Relaxed structures from a DFT study of Pt on Si's site near the interface of pseudomorphic Si0.75Ge0.25 on Si(001)

They can include metastable forms and reference structures, such as a clean host or a free molecule. Learned potentials proposed many of the starting structures, and made any amorphous part.

A periodic cell (Ge30PtSi209), relaxed in r2SCAN:
240
Lattice="12.174 0 0 0 12.174 0 0 0 32.9198" pbc="T T T"
Si 7.908 0.6 0.689
Si 11.555 1.855 0.694
Si 3.03 3.035 0.714
Si 6.674 4.289 0.693
Ge 10.335 5.476 0.716
Si 1.822 6.687 0.711
Si 5.465 7.928 0.709
Ge 9.114 9.135 0.713
Ge 0.621 10.31 0.692
Si 4.264 11.566 0.717
Ge 0.011 0.028 2.091
Si 3.659 1.218 2.084
Ge 7.309 2.446 2.086
Si 10.966 3.635 2.109
Si 2.405 4.854 2.067
Si 6.106 6.113 2.061
Si 9.749 7.312 2.122
Si 1.229 8.484 2.112
Si 4.857 9.741 2.092
Si 8.471 10.98 2.091
Ge 4.251 5.497 3.445
Si 7.913 6.713 3.447
Si 1.866 0.609 3.472
Si 5.472 1.798 3.467
Si 9.163 3.031 3.483
Si 0.603 4.276 3.465
Si 11.581 7.896 3.481
Si 3.042 9.136 3.472
Si 6.673 10.354 3.47
Ge 10.307 11.569 3.502
Si 6.096 0.005 4.849
Si 3.62 7.32 4.85
Si 7.303 8.52 4.805
Si 10.979 9.712 4.837
Si 2.474 10.975 4.833
Si 9.726 1.246 4.9
Ge 1.218 2.436 4.873
Ge 4.879 3.628 4.884
Ge 8.539 4.88 4.862
Si 0.01 6.08 4.862
Si 7.897 0.642 6.236
Si 1.831 6.682 6.232
Ge 5.49 7.882 6.219
Ge 9.146 9.087 6.219
Ge 0.628 10.367 6.231
Si 4.272 11.612 6.213
Si 11.545 1.825 6.275
Si 3.041 3.047 6.289
Si 6.717 4.253 6.275
Si 10.391 5.467 6.26
Si 3.668 1.224 7.63
Si 7.318 2.441 7.636
Si 10.976 3.652 7.644
Si 2.445 4.876 7.629
Si 6.095 6.051 7.643
Si 9.736 7.252 7.63
Si 1.223 8.499 7.591
Ge 4.9 9.785 7.615
Ge 8.557 10.985 7.636
Si 0.013 0.029 7.65
Si 1.846 0.627 9
Si 5.489 1.851 8.994
Si 9.15 3.031 9.006
Si 0.634 4.263 9.008
Si 4.274 5.438 9.003
Si 7.924 6.649 8.993
Ge 11.572 7.915 9.012
Ge 3.022 9.141 9.01
Si 6.731 10.353 9.021
Si 10.4 11.587 9.047
Ge 6.136 0.027 10.393
Si 9.767 1.232 10.399
Si 1.271 2.451 10.372
Si 4.877 3.637 10.401
Si 8.521 4.842 10.366
Si 0.056 6.075 10.389
Ge 3.678 7.267 10.418
Ge 7.343 8.503 10.401
Si 10.976 9.762 10.422
Si 2.395 10.984 10.383
Si 6.716 4.246 11.747
Ge 10.363 5.505 11.747
Si 7.978 0.629 11.795
Ge 11.626 1.83 11.794
Si 3.052 3.038 11.785
Si 1.832 6.673 11.806
Si 5.518 7.87 11.805
Si 9.175 9.154 11.804
Si 0.629 10.339 11.783
Ge 4.237 11.573 11.774
Si 7.348 2.452 13.133
Si 6.141 6.05 13.145
Si 1.265 8.524 13.145
Si 3.617 1.217 13.178
Ge 11.02 3.71 13.248
Si 2.471 4.863 13.164
Si 9.768 7.327 13.16
Ge 4.888 9.707 13.194
Si 8.551 10.973 13.163
Si 0.026 12.132 13.175
Ge 5.5 1.81 14.526
Si 9.121 3.085 14.543
Si 4.317 5.438 14.499
Si 7.963 6.684 14.502
Si 6.746 10.355 14.544
Si 10.371 11.565 14.533
Si 1.824 0.539 14.558
Si 0.714 4.349 14.633
Ge 11.61 7.951 14.568
Si 3.04 9.084 14.58
Si 7.387 8.512 15.847
Ge 9.716 1.226 15.912
Ge 1.246 2.416 15.925
Si 4.911 3.658 15.919
Si 8.572 4.902 15.915
Si 3.76 7.249 15.871
Si 6.076 12.131 15.93
Si 10.956 9.783 15.952
Si 2.4 10.882 15.97
Ge 0.182 6.213 16.127
Si 5.596 7.87 17.184
Si 7.871 0.589 17.298
Si 11.54 1.885 17.298
Si 3.117 2.985 17.288
Si 6.743 4.262 17.27
Si 10.382 5.519 17.314
Si 9.129 9.146 17.268
Si 4.244 11.496 17.281
Si 0.538 10.368 17.375
Si 2.181 6.787 17.531
Si 4.836 9.606 18.549
Si 7.299 2.427 18.642
Si 6.12 6.07 18.629
Si 9.749 7.349 18.641
Si 8.453 10.934 18.646
Si 12.103 0.069 18.669
Si 3.651 1.153 18.654
Si 10.949 3.689 18.67
Si 2.525 4.777 18.667
Si 2.919 8.417 19.318
Pt 1.056 9.689 19.589
Si 1.778 0.677 20.026
Si 5.481 1.771 20
Si 9.114 3.055 20.008
Si 0.621 4.313 19.993
Si 4.339 5.356 20.026
Si 7.925 6.703 20.004
Si 11.549 8.057 19.968
Si 6.611 10.28 19.985
Si 10.262 11.599 20.019
Si 0.008 6.178 21.292
Si 3.62 7.214 21.252
Si 2.291 10.954 21.3
Si 6.051 12.115 21.347
Si 9.688 1.242 21.384
Si 1.184 2.5 21.377
Si 4.904 3.566 21.393
Si 8.513 4.879 21.362
Si 7.273 8.504 21.361
Si 10.872 9.794 21.407
Si 4.181 11.502 22.642
Si 7.862 0.596 22.725
Si 11.532 1.849 22.727
Si 3.03 3.044 22.728
Si 6.7 4.248 22.738
Si 10.353 5.52 22.68
Si 1.817 6.711 22.685
Si 5.411 7.907 22.657
Si 9.059 9.137 22.754
Si 0.543 10.405 22.762
Si 3.607 1.175 24.041
Si 6.039 6.093 24.049
Si 4.821 9.722 24.046
Si 12.122 0.042 24.123
Si 7.282 2.422 24.096
Si 10.937 3.688 24.066
Si 2.413 4.886 24.069
Si 9.716 7.309 24.076
Si 1.194 8.538 24.056
Si 8.478 10.969 24.105
Si 1.801 0.617 25.45
Si 5.432 1.807 25.42
Si 9.114 3.051 25.437
Si 0.591 4.273 25.435
Si 4.233 5.484 25.435
Si 7.874 6.698 25.419
Si 11.548 7.92 25.43
Si 3.011 9.133 25.432
Si 6.64 10.344 25.43
Si 10.305 11.58 25.467
Si 9.715 1.236 26.82
Si 1.201 2.45 26.804
Si 4.838 3.644 26.784
Si 8.486 4.873 26.791
Si 12.152 6.096 26.8
Si 3.628 7.311 26.795
Si 7.277 8.523 26.789
Si 10.938 9.743 26.802
Si 2.412 10.96 26.801
Si 6.049 12.172 26.799
Si 7.879 0.614 28.162
Si 11.552 1.836 28.171
Si 3.025 3.053 28.167
Si 6.663 4.253 28.154
Si 10.319 5.48 28.153
Si 1.806 6.703 28.162
Si 5.456 7.912 28.155
Si 9.106 9.133 28.155
Si 0.591 10.351 28.164
Si 4.233 11.569 28.17
Si 12.165 0.006 29.526
Si 3.634 1.226 29.531
Si 7.275 2.436 29.529
Si 10.938 3.662 29.53
Si 2.421 4.88 29.527
Si 6.059 6.083 29.517
Si 9.714 7.304 29.517
Si 1.205 8.528 29.527
Si 4.857 9.738 29.519
Si 8.504 10.963 29.52
Si 1.814 0.613 30.895
Si 5.457 1.83 30.902
Si 9.108 3.041 30.887
Si 0.599 4.27 30.889
Si 4.242 5.484 30.897
Si 7.886 6.695 30.876
Si 11.547 7.91 30.874
Si 3.04 9.128 30.889
Si 6.679 10.352 30.884
Si 10.336 11.575 30.88
Si 8.485 4.869 32.236
Si 0.008 6.102 32.246
Si 7.267 8.517 32.239
Si 10.943 9.738 32.219
Si 2.465 10.964 32.242
Si 6.078 -0.001 32.258
Si 9.732 1.221 32.257
Si 1.208 2.443 32.255
Si 4.846 3.658 32.266
Si 3.642 7.308 32.268

A periodic cell (Ge30PtSi209, charge -4), relaxed in r2SCAN:
240
Lattice="12.174 0 0 0 12.174 0 0 0 32.9198" pbc="T T T"
Si 7.915 0.595 0.687
Si 11.561 1.852 0.693
Si 3.037 3.028 0.712
Si 6.678 4.283 0.689
Ge 10.34 5.472 0.715
Si 1.826 6.68 0.712
Si 5.468 7.92 0.71
Ge 9.118 9.131 0.713
Ge 0.627 10.304 0.693
Si 4.268 11.561 0.718
Ge 0.013 0.025 2.093
Si 3.661 1.213 2.085
Ge 7.312 2.441 2.086
Si 10.969 3.632 2.109
Si 2.406 4.847 2.065
Si 6.106 6.105 2.06
Si 9.748 7.309 2.127
Si 1.23 8.476 2.115
Si 4.857 9.736 2.093
Si 8.473 10.977 2.092
Ge 4.249 5.498 3.445
Si 7.91 6.713 3.445
Si 1.866 0.612 3.474
Si 5.471 1.8 3.468
Si 9.165 3.032 3.483
Si 0.602 4.278 3.465
Si 11.579 7.896 3.485
Si 3.04 9.138 3.474
Si 6.673 10.356 3.468
Ge 10.306 11.571 3.506
Si 6.091 0.007 4.849
Si 3.613 7.322 4.85
Si 7.301 8.523 4.799
Si 10.976 9.713 4.839
Si 2.47 10.977 4.834
Si 9.724 1.248 4.902
Ge 1.212 2.438 4.876
Ge 4.872 3.629 4.887
Ge 8.533 4.881 4.863
Si 0.004 6.08 4.864
Si 7.892 0.647 6.236
Si 1.823 6.69 6.235
Ge 5.484 7.894 6.215
Ge 9.139 9.089 6.218
Ge 0.624 10.375 6.236
Si 4.265 11.622 6.215
Si 11.538 1.834 6.283
Si 3.032 3.056 6.296
Si 6.708 4.26 6.279
Si 10.382 5.474 6.266
Si 3.659 1.234 7.633
Si 7.308 2.447 7.637
Si 2.432 4.888 7.635
Si 6.086 6.065 7.638
Si 9.725 7.258 7.638
Si 1.214 8.505 7.597
Ge 4.888 9.793 7.617
Ge 8.546 10.988 7.636
Si 0.006 0.038 7.659
Si 10.963 3.661 7.651
Si 1.839 0.643 9.01
Si 5.478 1.866 8.995
Si 9.133 3.045 9.012
Si 0.618 4.28 9.015
Si 4.266 5.465 8.997
Si 7.908 6.663 8.995
Ge 11.561 7.926 9.02
Ge 3.009 9.156 9.018
Si 6.718 10.364 9.023
Si 10.386 11.591 9.047
Ge 6.116 0.037 10.394
Si 9.745 1.234 10.39
Si 1.26 2.471 10.377
Si 4.873 3.67 10.388
Si 8.5 4.86 10.375
Si 0.036 6.089 10.405
Ge 3.662 7.281 10.43
Ge 7.321 8.514 10.408
Si 10.962 9.773 10.432
Si 2.382 10.997 10.396
Si 7.956 0.641 11.797
Ge 11.603 1.825 11.778
Si 3.054 3.09 11.77
Si 6.696 4.276 11.763
Ge 10.334 5.529 11.764
Si 1.814 6.696 11.821
Si 5.498 7.89 11.823
Si 9.152 9.17 11.807
Si 0.615 10.352 11.796
Ge 4.223 11.587 11.791
Si 3.618 1.274 13.146
Si 7.331 2.471 13.132
Ge 10.982 3.695 13.222
Si 2.456 4.89 13.179
Si 6.104 6.073 13.175
Si 9.733 7.356 13.183
Si 1.246 8.54 13.166
Ge 4.863 9.716 13.225
Si 8.534 10.989 13.164
Si 0.017 12.151 13.181
Si 1.848 0.597 14.514
Ge 5.487 1.841 14.528
Si 9.097 3.092 14.546
Si 7.923 6.714 14.536
Si 10.358 11.563 14.532
Si 0.668 4.324 14.588
Si 4.273 5.502 14.553
Ge 11.577 7.976 14.584
Si 3.009 9.115 14.619
Si 6.739 10.364 14.56
Ge 9.725 1.24 15.909
Ge 1.234 2.434 15.92
Si 4.876 3.683 15.928
Si 8.525 4.903 15.921
Si 7.341 8.533 15.913
Si 2.404 10.982 15.928
Si 6.09 12.16 15.927
Si 3.646 7.286 15.975
Si 10.987 9.826 15.981
Ge 0.085 6.145 16.056
Si 7.89 0.601 17.302
Si 11.542 1.899 17.314
Si 3.095 3.004 17.304
Si 6.703 4.274 17.282
Si 10.318 5.518 17.317
Si 5.515 7.912 17.263
Si 9.152 9.142 17.29
Si 4.268 11.527 17.266
Si 0.631 10.428 17.35
Si 1.943 6.735 17.514
Si 12.158 0.076 18.62
Si 3.677 1.171 18.638
Si 7.298 2.437 18.643
Si 6.048 6.072 18.647
Pt 1.144 8.565 18.641
Si 4.941 9.731 18.635
Si 10.927 3.699 18.663
Si 2.448 4.791 18.663
Si 9.659 7.308 18.68
Si 8.548 10.964 18.65
Si 3.061 9.052 19.808
Si 11.527 7.855 19.934
Si 1.826 0.595 19.984
Si 5.484 1.806 20.005
Si 9.12 3.033 20.013
Si 0.596 4.253 20.017
Si 4.246 5.438 20.018
Si 7.85 6.671 20.01
Si 6.741 10.342 20.003
Si 10.379 11.555 19.995
Si 2.423 10.867 21.249
Si 12.121 6.084 21.349
Si 3.64 7.313 21.304
Si 10.942 9.677 21.312
Si 9.732 1.191 21.358
Si 1.21 2.413 21.353
Si 4.873 3.626 21.372
Si 8.506 4.856 21.372
Si 7.29 8.505 21.373
Si 6.088 12.15 21.36
Si 7.908 0.587 22.726
Si 11.559 1.801 22.718
Si 3.032 3.027 22.716
Si 6.691 4.237 22.734
Si 10.341 5.439 22.734
Si 1.809 6.69 22.669
Si 5.452 7.892 22.709
Si 9.13 9.115 22.715
Si 0.602 10.307 22.657
Si 4.226 11.52 22.666
Si 3.637 1.178 24.05
Si -0.001 12.129 24.046
Si 7.299 2.409 24.089
Si 10.938 3.616 24.092
Si 2.421 4.871 24.052
Si 6.078 6.075 24.078
Si 9.732 7.282 24.073
Si 1.21 8.503 24.052
Si 4.852 9.722 24.061
Si 8.51 10.93 24.083
Si 1.814 0.585 25.421
Si 5.461 1.795 25.427
Si 0.604 4.248 25.428
Si 4.246 5.463 25.428
Si 7.909 6.677 25.438
Si 11.563 7.896 25.427
Si 3.028 9.116 25.425
Si 6.677 10.33 25.433
Si 10.348 11.542 25.429
Si 9.122 3.01 25.457
Si 9.736 1.185 26.808
Si 1.213 2.418 26.786
Si 4.857 3.631 26.785
Si 8.513 4.848 26.802
Si 12.167 6.072 26.794
Si 3.642 7.292 26.79
Si 7.295 8.504 26.796
Si 10.953 9.719 26.795
Si 2.427 10.941 26.793
Si 6.074 12.153 26.8
Si 7.903 0.585 28.162
Si 11.565 1.815 28.159
Si 3.037 3.029 28.155
Si 6.682 4.24 28.155
Si 10.342 5.46 28.158
Si 1.82 6.685 28.157
Si 5.469 7.895 28.155
Si 9.123 9.118 28.158
Si 0.604 10.336 28.158
Si 4.248 11.551 28.163
Si 3.647 1.208 29.526
Si 7.295 2.416 29.523
Si 10.954 3.64 29.529
Si 2.432 4.859 29.517
Si 6.072 6.067 29.519
Si 9.729 7.287 29.517
Si 1.216 8.512 29.523
Si 4.865 9.721 29.517
Si 8.514 10.941 29.529
Si 0.003 12.164 29.522
Si 1.825 0.601 30.892
Si 5.472 1.817 30.896
Si 9.121 3.031 30.886
Si 0.612 4.255 30.887
Si 4.251 5.469 30.894
Si 7.897 6.686 30.877
Si 11.558 7.899 30.873
Si 3.047 9.115 30.887
Si 6.685 10.337 30.887
Si 10.348 11.565 30.881
Si 8.492 4.858 32.233
Si 0.017 6.088 32.242
Si 7.271 8.504 32.24
Si 10.951 9.727 32.216
Si 2.472 10.953 32.24
Si 9.741 1.212 32.255
Si 1.218 2.431 32.253
Si 4.856 3.644 32.261
Si 3.646 7.295 32.266
Si 6.085 12.162 32.256

A periodic cell (Ge30PtSi209, charge -4), relaxed in r2SCAN:
240
Lattice="12.174 0 0 0 12.174 0 0 0 32.9198" pbc="T T T"
Si 7.914 0.597 0.688
Si 11.56 1.856 0.695
Si 3.037 3.031 0.714
Si 6.677 4.287 0.69
Ge 10.34 5.477 0.715
Si 1.826 6.684 0.711
Si 5.468 7.924 0.709
Ge 9.118 9.134 0.713
Ge 0.625 10.307 0.692
Si 4.266 11.563 0.718
Ge 0.011 0.026 2.09
Si 3.659 1.215 2.083
Ge 7.31 2.444 2.083
Si 10.967 3.635 2.107
Si 2.405 4.851 2.063
Si 6.105 6.109 2.058
Si 9.747 7.312 2.125
Si 1.229 8.479 2.113
Si 4.855 9.738 2.091
Si 8.472 10.979 2.091
Ge 4.247 5.501 3.44
Si 7.908 6.715 3.44
Si 1.865 0.613 3.468
Si 5.469 1.801 3.462
Si 9.164 3.034 3.478
Si 0.601 4.281 3.46
Si 11.577 7.898 3.48
Si 3.038 9.139 3.47
Si 6.672 10.356 3.464
Ge 10.305 11.571 3.501
Si 6.088 0.007 4.84
Si 3.612 7.324 4.845
Si 7.299 8.523 4.793
Si 10.974 9.713 4.833
Si 2.466 10.977 4.828
Si 9.722 1.249 4.893
Ge 1.21 2.439 4.866
Ge 4.87 3.63 4.878
Ge 8.532 4.883 4.854
Si 0.004 6.082 4.858
Si 7.889 0.646 6.223
Si 1.822 6.691 6.228
Ge 5.483 7.894 6.209
Ge 9.137 9.088 6.21
Ge 0.621 10.373 6.229
Si 4.261 11.622 6.205
Si 11.537 1.832 6.27
Si 3.029 3.058 6.284
Si 6.707 4.261 6.266
Si 10.382 5.473 6.255
Si 0 0.035 7.647
Si 3.652 1.235 7.616
Si 7.306 2.447 7.619
Si 10.965 3.658 7.635
Si 2.432 4.887 7.624
Si 6.085 6.062 7.626
Si 9.724 7.255 7.626
Si 1.211 8.505 7.59
Ge 4.884 9.794 7.606
Ge 8.541 10.987 7.622
Si 1.834 0.639 8.993
Si 5.471 1.871 8.97
Si 9.136 3.037 8.989
Si 0.617 4.278 9
Si 4.266 5.461 8.985
Si 7.908 6.656 8.98
Ge 11.558 7.923 9.01
Ge 3.007 9.154 9.008
Si 6.713 10.367 9.008
Si 10.379 11.587 9.032
Si 8.504 4.844 10.349
Ge 6.107 0.048 10.368
Si 9.737 1.229 10.374
Si 1.257 2.466 10.358
Si 4.874 3.664 10.375
Si 0.032 6.083 10.391
Ge 3.662 7.277 10.415
Ge 7.318 8.512 10.382
Si 10.955 9.772 10.418
Si 2.38 10.998 10.382
Si 3.052 3.075 11.75
Si 6.709 4.256 11.741
Ge 10.327 5.518 11.744
Si 7.938 0.652 11.775
Ge 11.598 1.822 11.754
Si 1.812 6.686 11.801
Si 5.504 7.883 11.801
Si 9.139 9.171 11.786
Si 0.61 10.355 11.777
Ge 4.224 11.593 11.77
Si 3.613 1.268 13.139
Si 7.327 2.466 13.141
Si 6.13 6.057 13.136
Si 1.242 8.535 13.133
Si 8.502 10.996 13.127
Ge 10.977 3.684 13.203
Si 2.455 4.872 13.153
Si 9.716 7.349 13.151
Ge 4.874 9.72 13.189
Si 0.012 12.156 13.161
Si 1.841 0.592 14.508
Ge 5.479 1.825 14.537
Si 4.31 5.458 14.486
Si 7.921 6.713 14.53
Ge 11.56 7.97 14.531
Si 10.317 11.595 14.472
Si 9.101 3.098 14.554
Si 0.664 4.306 14.563
Si 3.022 9.11 14.563
Si 6.732 10.361 14.553
Ge 9.716 1.236 15.913
Ge 1.233 2.43 15.921
Si 4.882 3.681 15.926
Si 8.547 4.921 15.931
Si 3.714 7.261 15.851
Si 7.332 8.531 15.913
Si 10.911 9.838 15.872
Si 2.377 10.944 15.894
Si 6.06 12.134 15.941
Ge 0.103 6.154 15.998
Si 0.547 10.314 17.224
Si 7.871 0.591 17.302
Si 11.556 1.845 17.324
Si 3.084 3.048 17.311
Si 6.715 4.282 17.281
Si 10.367 5.533 17.319
Si 2.01 6.827 17.344
Si 5.497 7.907 17.25
Si 9.151 9.147 17.275
Si 4.214 11.502 17.276
Si 3.65 1.18 18.632
Si 7.298 2.438 18.642
Si 2.467 4.904 18.628
Si 6.099 6.097 18.648
Pt 1.165 8.552 18.607
Si 12.152 12.138 18.602
Si 10.957 3.687 18.654
Si 9.8 7.369 18.689
Si 4.802 9.667 18.656
Si 8.499 10.943 18.654
Si 1.806 0.561 19.98
Si 5.472 1.803 19.998
Si 9.13 3.046 20.004
Si 0.625 4.303 19.998
Si 4.281 5.462 20.019
Si 7.936 6.711 19.997
Si 2.966 8.94 19.978
Si 6.658 10.316 19.991
Si 10.341 11.549 20.002
Si 11.624 8.023 20.067
Si 1.212 2.425 21.327
Si 2.407 10.858 21.303
Si 9.729 1.205 21.354
Si 4.875 3.629 21.365
Si 8.523 4.874 21.363
Si 12.154 6.128 21.367
Si 3.687 7.267 21.414
Si 7.291 8.512 21.377
Si 10.888 9.743 21.423
Si 6.072 12.145 21.356
Si 7.9 0.591 22.719
Si 11.563 1.82 22.709
Si 3.032 3.026 22.71
Si 6.699 4.249 22.726
Si 10.353 5.463 22.729
Si 1.822 6.676 22.729
Si 0.59 10.337 22.718
Si 4.225 11.527 22.688
Si 5.496 7.886 22.76
Si 9.083 9.139 22.77
Si 3.639 1.19 24.061
Si 7.3 2.418 24.083
Si 10.944 3.633 24.089
Si 2.425 4.85 24.083
Si 6.101 6.063 24.108
Si 9.728 7.29 24.088
Si 1.21 8.511 24.081
Si 4.86 9.729 24.082
Si 8.486 10.959 24.116
Si 12.17 12.166 24.077
Si 1.819 0.603 25.441
Si 5.463 1.809 25.432
Si 0.601 4.246 25.447
Si 4.255 5.462 25.444
Si 11.559 7.903 25.444
Si 3.034 9.123 25.442
Si 10.341 11.56 25.445
Si 9.126 3.019 25.452
Si 7.921 6.673 25.466
Si 6.667 10.349 25.466
Si 9.733 1.201 26.817
Si 1.213 2.426 26.809
Si 4.862 3.635 26.802
Si 8.523 4.845 26.818
Si 12.168 6.076 26.805
Si 3.646 7.295 26.799
Si 7.297 8.511 26.807
Si 10.95 9.73 26.803
Si 2.427 10.951 26.803
Si 6.065 12.172 26.819
Si 7.901 0.599 28.172
Si 11.562 1.821 28.172
Si 3.04 3.037 28.169
Si 6.687 4.243 28.168
Si 10.347 5.462 28.172
Si 1.822 6.691 28.164
Si 5.471 7.9 28.163
Si 9.124 9.126 28.167
Si 0.603 10.343 28.164
Si 4.243 11.564 28.177
Si 3.643 1.216 29.54
Si 7.295 2.423 29.537
Si 10.957 3.644 29.542
Si 2.434 4.868 29.527
Si 6.074 6.073 29.526
Si 9.73 7.293 29.523
Si 1.216 8.518 29.526
Si 4.864 9.729 29.522
Si 8.514 10.95 29.534
Si -0.001 12.168 29.53
Si 1.821 0.606 30.899
Si 5.47 1.822 30.905
Si 9.122 3.037 30.895
Si 0.615 4.26 30.895
Si 4.253 5.475 30.899
Si 7.899 6.691 30.882
Si 11.559 7.903 30.877
Si 3.047 9.121 30.89
Si 6.685 10.343 30.889
Si 10.346 11.57 30.887
Si 8.492 4.864 32.237
Si 0.017 6.094 32.245
Si 7.271 8.509 32.241
Si 10.95 9.731 32.217
Si 2.47 10.956 32.242
Si 9.74 1.216 32.26
Si 1.217 2.435 32.259
Si 4.855 3.649 32.266
Si 3.646 7.301 32.268
Si 6.084 12.165 32.26
